First-principles data

Calculations on a Hf-on-Al substitution complexed with a Zn-on-Al substitution (HfAl–ZnAl) in AlN (charge -1, spin 1/2, about Cs symmetry, nucleus: N with 4 Al at 1.87 to 1.90 Å, 3.66 Å from the atom with the most spin, mean of 2 alike) with hybrid DFT (HSE06) (remark: the sign means little, as η is near 1) yield a quadrupole coupling eQVzz/h of ¹⁴N of -0.12 MHz and a field-gradient asymmetry η of 0.99.
With r²SCAN on HSE06 geometries, we obtain for a Be-on-Ga substitution complexed with a Mn-on-Ga substitution (BeGa–MnGa) in GaN (charge -1, spin 2, about Cs symmetry, nucleus: N with 1 Be at 1.83 Å, 1 Mn at 1.92 Å and 2 Ga at 1.97 Å, 1.92 Å from the atom with the most spin) (remark: the sign means little, as η is near 1) a quadrupole coupling eQVzz/h of ¹⁴N of -1.46 MHz.